DFT results

According to HSE06, Ta10W8CoRu (I4/mmm, No. 139) (remark: doubtful: it includes the strain energy of another functional's geometry) has an energy relative to the composition-weighted average of Ta5W4Ru and Ta5W4Co in their P4/mmm forms of 9.260 meV per atom.

At the HSE06 level, Ti substituting for Sc (site 1 of 3) in Sc3GaAl4N8 (Cm) (1 in 6) shows a substitution energy E_sub of 1.05 eV.

At the HSE12s level, a neutral missing Mg atom (site 1 of 3) in Mg3ZrIr4 (P4/mmm, No. 123) (32-atom cell) shows an electronic DOS in a window of about ±0.4 eV centered on the Fermi energy of 0.336 states/eV per atom.

According to r2SCAN, Sc3GaAl2N6 (P-3m1, No. 164) has a cell parameter a of 3.067 Å and a c of 14.81 Å.

According to HSE06, neutral interstitial Mg in Mg2AgGeTe4 (I-42m, No. 121) (32-atom cell, from the pure elements) (remark: doubtful: it includes the strain energy of another functional's geometry) has a formation energy of -1.58 eV.

At the r2SCAN level, an isolated sheet of MnRhCl6 (C2, No. 5) (1 layer) (remark: doubtful: it includes the strain energy of another functional's geometry) shows an enthalpy of formation of -1.07 eV atom⁻¹.

According to r2SCAN, a neutral H interstitial defect in NaAg2AlF6 (R-3, No. 148) (30-atom cell) has a maximum host-atom displacement Δr_max of 1.109 Å.

At the r²SCAN+rVV10 level, the (100) face of BaCoO3 (barium cobaltite) (Cmcm, No. 63) (8.5 Å film) shows an electronic DOS in a window of about ±0.2 eV centered on the Fermi energy of 0.179 states/eV per atom, a spin polarization P close to the Fermi level of 47.39 % and a largest local magnetic moment (spin contribution) of 1.966 μ_B.

According to PBEsol+D3, a neutral Ag vacancy in BaSrAg2Sb2 (P-3m1) (24-atom cell, from the pure elements) (remark: doubtful: it includes the strain energy of another functional's geometry) has a formation energy of 0.74 eV.

At the r2SCAN level, PtPd3Ni4 (C2/m, No. 12) (remark: doubtful: the average over energy may be far from the value at the Fermi level itself, and can even change the other way) shows a spin polarization P close to the Fermi level of -69.14 %.

At the MS-PBEl level, ordered MoSe1.8Te0.2 (Cm, No. 8) (remark: doubtful: it includes the strain energy of another functional's geometry) shows an enthalpy of formation of -0.57 eV atom⁻¹.

According to LDA, a neutral missing Si atom (site 2 of 3) in GeSi5C5Sn (P2, No. 3) (24-atom cell, from the pure elements) (remark: doubtful: it includes the strain energy of another functional's geometry) has a formation energy of 2.41 eV.

According to r²SCAN+rVV10, K2NiCl5 (I4mm, No. 107) has a largest local magnetic moment (spin contribution) of 0.854 μ_B.

According to r2SCAN, Zr3Ta4C7 (Cm, No. 8) has a cell parameter a of 5.584 Å, a b-axis lattice constant of 3.223 Å and a c of 18.56 Å.

At the r2SCAN level, a Nb dopant on a Ta site in A15 Ta3Au (1 in 24) (remark: doubtful: the average over energy may be far from the value at the Fermi level itself, and can even change the other way) shows an electronic DOS in a window of about ±0.4 eV centered on the Fermi energy of 1.070 states/eV per atom.

According to r2SCAN, the (10-10) face of Y3PdAl3Si2 (P-62m, No. 189) (11.8 Å film) has a surface energy of 1.24 J m⁻².

At the r2SCAN level, the (101) face of Ba2Ag6As5 (I4/mmm, No. 139) (8.9 Å film) shows an electronic DOS in a window of about ±0.2 eV centered on the Fermi energy of 0.362 states/eV per atom.

According to r2SCAN, a slab model of the (110) surface of MgPtIn (about 11 Å thick, with Pb for the outermost In) has a vacuum work function of 4.06 eV.

At the PET-OMAD-S (machine-learned potential) level, the (111) face of Zr6In2N (Fm-3m, No. 225) (5.1 Å film) shows a surface energy of 1.57 J m⁻².

According to HSE03, the (110) face of In3Se4 (C2/m, No. 12) (7.6 Å film) (remark: doubtful: it includes the strain energy of another functional's geometry) has a surface energy of 0.16 J m⁻².

According to SevenNet-l3i5 (machine-learned potential), ordered Cs0.5K0.5O4Br0.5Cl0.5 (R3m, No. 160) has a volume of 19.5 Å^3/atom.

At the rMS-RPBEl level, a Zn dopant on an In site in In2CuMnS4 (I-42m, No. 121) (1 in 8) shows a largest local magnetic moment (spin contribution) of 4.280 μ_B.

According to PBEsol, MgLa4Cu (P4/mmm, No. 123) has a bulk modulus K of 30 GPa.

According to r2SCAN, Mg2SnGeO6 (C2/m) (remark: doubtful) has an orientationally averaged effective hole mass (harmonic average) of 1.957 m_0.